{"compound": "monoclinic CaFeP2O7", "space_group": "P21/c", "method": "DFT-HSE06", "computed Eg (direct) [eV]": 4.15}
{"compound": "CsUVCl6", "space_group": "P312", "method": "DFT-HSE06", "computed Eg (direct) [eV]": 3.12}
{"compound": "HfSnO4", "space_group": "I-4m2", "method": "GW (G₀W₀@r²SCAN)", "computed Eg (direct) [eV]": 5.76, "Z_VBM": 0.77, "quasiparticle weight at the conduction band minimum": 0.83, "computed Eg (with SOC) [eV]": 5.43, "computed spin-orbit-corrected direct band-gap energy [eV]": 5.76}
{"compound": "HgAs2", "space_group": "P-3m1", "method": "GW (G₀W₀@HSE06)", "computed Eg (direct) [eV]": 1.60, "Z_VBM": 0.78, "quasiparticle weight at the conduction band minimum": 0.80, "computed Eg (with SOC) [eV]": 0.68, "computed spin-orbit-corrected direct band-gap energy [eV]": 1.55}
{"compound": "orthorhombic Cu2GeSeS2", "space_group": "Imm2", "method": "DFT-HSE06", "computed Eg (direct) [eV]": 0.69, "computed Eg (with SOC) [eV]": 0.69, "computed spin-orbit-corrected direct band-gap energy [eV]": 0.69}
{"compound": "triclinic La2As4O9", "space_group": "P-1", "method": "DFT-HSE06", "computed Eg (direct) [eV]": 4.74, "computed Eg (with SOC) [eV]": 4.66}
{"compound": "orthorhombic Li2TlCuCl4", "space_group": "Cmcm", "method": "DFT-HSE06", "computed Eg (direct) [eV]": 3.63, "computed Eg (with SOC) [eV]": 2.76, "computed spin-orbit-corrected direct band-gap energy [eV]": 3.39}
{"compound": "monoclinic Na2LiTl3I6", "space_group": "C2/m", "method": "r²SCAN+rVV10", "computed Eg (direct) [eV]": 3.11, "computed Eg (with SOC) [eV]": 2.38}
{"compound": "KCd5Cl11", "space_group": "C2/m", "method": "r²SCAN+rVV10", "computed Eg (direct) [eV]": 3.72}
{"compound": "Ac3CuAl2O9", "space_group": "P-3m1", "method": "DFT-HSE06", "computed Eg (direct) [eV]": 2.29, "computed Eg (with SOC) [eV]": 2.07}
{"compound": "monoclinic C20H14Te2", "space_group": "C2/c", "method": "DFT-HSE06", "computed Eg (direct) [eV]": 3.27, "computed Eg (with SOC) [eV]": 3.23, "computed spin-orbit-corrected direct band-gap energy [eV]": 3.23}
{"compound": "hexagonal Ba7H12Cl2", "space_group": "P-6", "method": "DFT-HSE06", "computed Eg (direct) [eV]": 4.47, "computed Eg (with SOC) [eV]": 4.46}
{"compound": "monoclinic PbHg2ZnF8", "space_group": "P2/m", "method": "DFT-HSE06", "computed Eg (direct) [eV]": 4.37, "computed Eg (with SOC) [eV]": 3.59, "computed spin-orbit-corrected direct band-gap energy [eV]": 4.32}
{"compound": "orthorhombic Ba3H5I", "space_group": "Cmcm", "method": "DFT-HSE06", "computed Eg (direct) [eV]": 3.64, "computed Eg (with SOC) [eV]": 3.47, "computed spin-orbit-corrected direct band-gap energy [eV]": 3.64}
{"compound": "trigonal KMgAlCl6", "space_group": "P-31c", "method": "DFT-HSE06", "computed Eg (direct) [eV]": 6.73, "computed Eg (with SOC) [eV]": 6.64}
{"compound": "orthorhombic Fr2CuVS4", "space_group": "Fddd", "method": "r²SCAN+rVV10", "computed Eg (direct) [eV]": 1.52, "computed Eg (with SOC) [eV]": 1.22, "computed spin-orbit-corrected direct band-gap energy [eV]": 1.52}